DFT results

Task: estimate the r2SCAN meta-GGA result for AgTaWO6 in R3.
Answer: r2SCAN-BTE phonon thermal conductivity at 300 K, maximised over all directions 4.65 W m⁻¹ K⁻¹

Task: estimate the r2SCAN meta-GGA result for MgZn2BeO4 in I-42m.
Answer: r2SCAN-BTE phonon thermal conductivity at 300 K, maximised over all directions 30.22 W m⁻¹ K⁻¹

Q: What does r2SCAN meta-GGA give for Ga2MoO6 in P42/mnm?
A: The r2SCAN-BTE phonon thermal conductivity at 300 K, maximised over all directions is 4.89 W m⁻¹ K⁻¹.

Q: What does r2SCAN meta-GGA give for CuPt2S4 in P2/m?
A: The r2SCAN-BTE phonon thermal conductivity at 300 K, maximised over all directions is 11.73 W m⁻¹ K⁻¹.

Task: estimate the r2SCAN meta-GGA result for Sr3MgGeN4 in Pnna.
Answer: r2SCAN-BTE phonon thermal conductivity at 300 K, maximised over all directions 4.06 W m⁻¹ K⁻¹ and κ_L(isotopically pure)/κ_L(natural) − 1 (r2SCAN, 300 K) 2.1 %